Simulation summary

| Crystal | System | Functional | Remark | Ge-F distance at the transition state (a bond that the reaction forms) [Å] | O-H distance at the transition state (a bond that the reaction forms, shorter of two) [Å] | O-H distance at the transition state (a bond that the reaction forms, longer of two) [Å] | F-H distance at the transition state (a bond that the reaction breaks) [Å] | O-H distance at the transition state (a bond that the reaction breaks) [Å] |
|---|---|---|---|---|---|---|---|---|
| fluorinated (110) surface of rutile GeO2, with terminal and bridging F at 5.6 and 5.6 nm⁻² respectively | etch step *GeF2 + *O + HF(g) + H2O(g) → *GeF2-F + *O-H + H2O(g) (HF splitting its H-F bond over GeF2 and O, with H2O as the proton's relay), before the step the site Ge has bonds of 1.84, 1.84, 1.86 and 1.86 (to O) and 1.92 and 1.92 Å (to F), 1.07 nm² slab cell | r²SCAN+rVV10 | other bonds change too; sensitive to the slab's thickness; the saddle covers only part of the step | 2.21 | 1.26 | 3.08 | 1.10 | 0.98 |